DFT results

r2SCAN meta-GGA predicts that ZrCoSn (P-62m) has a magnetic moment of 0.00 μB/atom.
r2SCAN meta-GGA gives B2 HfN a magnetic moment of 0.07 μB/atom.
DFT (PBE) gives Cs3RbTe (Pm-3m) a magnetic moment of 0.00 μB/atom.
DFT-LDA predicts that Ti6InPbN (P4mm) has a magnetic moment of 0.00 μB/atom.
r2SCAN meta-GGA predicts that Lu2MgTiO6 (C2/m) has a magnetic moment of 0.00 μB/atom.
r2SCAN meta-GGA predicts that β-MnGa2S4 has a magnetic moment of 0.00 μB/atom.
r2SCAN+U predicts that CuMn2F6 (Cmc2_1) has a magnetic moment of 1.00 μB/atom.
r2SCAN+rVV10 predicts that NaNi2AlO6 (P2/m) has a magnetic moment of 0.00 μB/atom.
r2SCAN meta-GGA predicts that Sr2Ru2O7 (Fd-3m) has a magnetic moment of 0.00 μB/atom.
r2SCAN meta-GGA gives CsRhHgAs (P4/nmm) a magnetic moment of 0.00 μB/atom.
r2SCAN meta-GGA predicts that Pr3RuI3 (P21/m) (remark: 4f moments left out) has a magnetic moment of 0.00 μB/atom.
r2SCAN meta-GGA predicts that KCrP2Se7 (C2) has a magnetic moment of 0.00 μB/atom.
r2SCAN meta-GGA gives Lu2Ir3B6 (Cmmm) a magnetic moment of 0.00 μB/atom.
r2SCAN+rVV10 gives TiMnSb2 (P-3m1) a magnetic moment of 1.10 μB/atom.
r2SCAN meta-GGA gives ZrSeCl2 (Pnma) a magnetic moment of 0.00 μB/atom.
r2SCAN meta-GGA gives BaAuRuO5 (Imma) a magnetic moment of 0.00 μB/atom.
HSE06 hybrid DFT predicts that Lu3Zn3Ge2TaO14 (P321) has a magnetic moment of 0.00 μB/atom.
r2SCAN meta-GGA gives body-centered cubic Pb a magnetic moment of 0.00 μB/atom.
r2SCANh predicts that CsSH (I4/m) has a magnetic moment of 0.00 μB/atom.
r2SCAN meta-GGA predicts that Pa3ZrS4 (R-3m) (remark: the magnetic order is undecided) has a magnetic moment of 0.05 μB/atom.
r2SCAN meta-GGA gives ThSbN (I4_1/amd) a magnetic moment of 0.04 μB/atom.
DFT (PBE) predicts that BiAlSiO5 (C2/c) has a magnetic moment of 0.00 μB/atom.
r2SCAN meta-GGA gives Cu3PS4 (I-42m) a magnetic moment of 0.00 μB/atom.
r2SCAN meta-GGA predicts that Ba2Pt8Ag2Zn7 (C2/m) has a magnetic moment of 0.00 μB/atom.